First-principles data

Calculations on an O vacancy with added NH (charge +4; 0.4 Å into the amorphous InGaZn4O7 from the interface; nearest its centre are N at 1.2 Å, H at 1.2 Å and O at 1.5 Å) in a stack of amorphous HfO2 on amorphous InGaZn4O7 with PBEsol on HSE06 geometries (remark: atoms' shifts narrowly missed their lab check; one small model of the interface; includes a wider rearrangement of the stack; atoms move off their sites; the passivant doesn't stay bonded at the defect) yield an initial-state Zn 2p binding-energy shift caused by the defect (one atom 2.8 Å from the defect's centre) of 0.73 eV, an initial-state O 1s binding-energy shift caused by the defect (one atom 3.0 Å from the defect's centre) of 0.25 eV, an initial-state Zn 2p binding-energy shift caused by the defect (one atom 3.2 Å from the defect's centre, the lower in value of 2 sorts there) of 0.03 eV, an initial-state Zn 2p binding-energy shift caused by the defect (one atom 3.2 Å from the defect's centre, the higher in value of 2 sorts there) of 0.23 eV, an initial-state O 1s binding-energy shift caused by the defect (one atom 3.2 Å from the defect's centre) of 0.07 eV and an initial-state O 1s binding-energy shift caused by the defect (one atom 3.4 Å from the defect's centre) of 0.87 eV.